Crystal	Space group	Case	Functional	Remark	Result
(0001) surface of α-Al₂O₃, hydroxylated with 15.3 bridging OH per nm²	-	reaction O-H* + O-W(NtBu)2(NMe2)* → (O)2W(NtBu)2* + HNMe2 (later ligand exchange; following O-H* + W(NtBu)2(NMe2)2 → O-W(NtBu)2(NMe2)* + HNMe2; the grafted W is bonded to one O and two OH of the surface), 1.37 nm² cell	HSE06-D3(BJ)//r2SCAN+rVV10	r2SCAN+rVV10 missed its lab check on barriers	barrier height ΔE‡ 0.12 eV; reverse energy barrier from the product state before desorption 0.12 eV
gas-phase oxidative addition Ir(acac)(cod) + SiH₂Cl₂ → Ir(SiH₂Cl)(acac)(cod)Cl	-	acac: acetylacetonate, cod: 1,5-cyclooctadiene	r2SCAN-D4//ωB97X-D3(BJ)	the same calculation in ωB97M-V missed its lab check on activation energies	activation enthalpy at 298 K relative to the separated reactants on the singlet surface 29.2 kJ/mol
Hf1 O2	Pca2₁, no. 29	Al_Hf-Hᵢ associate, charge -1, spin 1/2, about C1 symmetry, nucleus: Hf with 7 O at 2.04 to 2.26 Å, 3.22 Å from the atom with the most spin	DD-PBE0 on HSE06 geometries	this charge is never the stable one; the electron may be partly the host's own	N↑ − N↓ in the atom's Voronoi cell 0.216 electrons
reaction Zr(CH3O)(MeCp)(CH3)* → Zr(CH3O)(MeCp)* + CH3* on Al-terminated D023-ZrAl3(110)	-	-	harmonic transition-state theory on rev-vdW-DF2	this method missed its lab check on barriers	lg(k_fwd/s⁻¹) at 200 °C 10.3; lg(k_fwd/s⁻¹) at 300 °C 10.8; lg(k_fwd/s⁻¹) at 400 °C 11.2; log10 of the reverse rate coefficient in s⁻¹ per surface site at 300 °C, for unit coverages of the reacting species 7.2
hydrolysis of Si(OSiH₃)₃–OH (a cluster mimicking SiO₂) at the Si–O bond promoted by NH₃(aq)	-	3 further explicit waters, etchant at 1 mol/L, an alternative to the lowest path found, associative path	r2SCAN-D4/SMD//B3LYP-D4	this method missed its lab check	activation free energy at 25 °C (largest rise from the reactants or any earlier minimum) 59.9 kJ/mol
alpha-quartz SiO2	P3221	B on Si's site next to Ge on Si's site, net spin 2 μB at charge +1 and 1 μB at charge 0, in a metastable form at charge 0	DD-r2SCAN	such values missed their lab check	vertical emission energy for radiative capture of an electron by the defect in charge state +1 6.68 eV; vertical optical ionization energy, electron to the conduction band, initial charge state 0 10.53 eV; vertical photoionisation energy for hole release from charge state +1 3.90 eV
beta-Si₃N₄	-	C_Si-Ti_Si associate, net spin 1 μB at charge +1 and 0 μB at charge 0, in a metastable form at charge +1	HSE06 hybrid DFT	such values missed their lab check	effective mode energy in charge state +1, one-dimensional +1/0 configuration coordinate 53 meV; Franck–Condon relaxation energy in charge state 0 after a vertical transition from charge state +1 0.81 eV; Huang-Rhys parameter for charge state 0, from the relaxed geometry of charge state +1 11; effective mode energy in charge state 0, one-dimensional +1/0 configuration coordinate 62 meV; photoluminescence linewidth at 0 K for recombination of a conduction-band electron with the defect in charge state +1 0.61 eV
B1 N1	P6₃/mmc, no. 194	layered hexagonal structure, in tension along [2-1-10], other stresses relaxed	r2SCAN+rVV10	past the first instability in r2SCAN+rVV10	gap between the layers (at 40% tensile strain) 2.774 Å
Cd adatom on free-standing single-layer hexagonal BN with a four-atom vacancy (one N plus its three nearest neighbours) and 6 O-substituted rim atoms	-	-	rev-vdW-DF2 on r2SCAN+rVV10 geometries	the same calculation in r2SCAN+rVV10 missed its lab check	adsorption energy at the most stable site, relative to the isolated atom (positive = bound) 0.15 eV; saddle-point energy for permeation relative to the free atom 1.75 eV; energy of the lowest-energy site referenced to the adatom on the pristine sheet -0.01 eV; E_TS for penetration vs. adatom on the pristine sheet 1.88 eV
zinc-blende InP	F4̄3m, no. 216	C_P-Hᵢ associate, charge 0	r2SCAN meta-GGA	-	In Bader charge (mean of 3 atoms, 2.4 Å from defect centre) 0.90 e; Bader charge of one In atom 2.8 Å from the defect center 0.81 e; P Bader charge (mean of 3 atoms, 4.0 Å from defect centre) -0.82 e; P Bader charge (mean of 4 atoms, 4.1 Å from defect centre) -0.83 e; P Bader charge (mean of 3 atoms, 4.4 Å from defect centre) -0.83 e
SnF₄ (bulk)	I4/mmm	etch reaction SnF4(s) + 2 THF(g) → SnF4(THF)2(g)	ωB97M-V//r2SCAN+rVV10	only r2SCAN+rVV10 has a lab check's verdict	overall reaction energy per atom removed -0.18 eV
interstitial S in the Ru(101̄0) subsurface	-	1.4 S atoms/nm², most stable site 2.15 to 4.3 Å deep	rev-vdW-DF2	metastable, as a structure with a displaced host atom lies lower	maximum host-atom displacement 0.59 angstrom; energy cost of distorting the host lattice 3.30 eV
bare Mo(110)	-	band of the rock of CH3 bonded to three Mo (mixed with the symmetric Mo-C stretch of CH3 bonded to three Mo; the lower in wavenumber of 2 such; one mode per cell) at the reacting site after the step NMe2* → NMe* + CH3* (earlier: NMe2 is adsorbed alone), 1.1 nm² cell	r2SCAN+rVV10	not checked against measurements; the product may have lower forms	out-of-plane IR intensity per cell 0.0 km/mol
single Zn atom adsorbed on the Cl-passivated Si(100)-2×1 surface with one Cl per dimer atom	-	-	HSE06//r2SCAN+rVV10	the same calculation in r2SCAN+rVV10 missed its lab check on barriers	surface migration energy by the hopping mechanism, easiest direction 0.416 eV
WS₂, 6 layers, stacking sequence AbA/BcB/CaC/AbA/BcB/AbA	-	sites lettered from the bottom, anions in capitals	optB86b-vdW	not checked against measurements	interlayer distance between the facing atomic planes of layers 1 and 2 from the bottom 3.067 angstrom; interlayer distance between the facing atomic planes of layers 2 and 3 from the bottom 3.066 angstrom; interlayer distance between the facing atomic planes of layers 3 and 4 from the bottom 3.065 angstrom; interlayer distance between the facing atomic planes of layers 4 and 5 from the bottom 3.065 angstrom; interlayer distance between the facing atomic planes of layers 5 and 6 from the bottom 3.067 angstrom
oxygen interfacial diffusion at the coincidence-lattice interface of Mo(110) against N-terminated TiN(111)	-	matched at 14:13 surface cells, rotated by 0.8°, TiN strained by 0.2% and -2.7%	DFT (PBEsol)	the same calculation in r2SCAN missed its lab check; an idealized interface	relative energy of substitutional O, referenced to the most stable O state there 0.62 eV; interstitial O energy relative to the most stable O site there 0.00 eV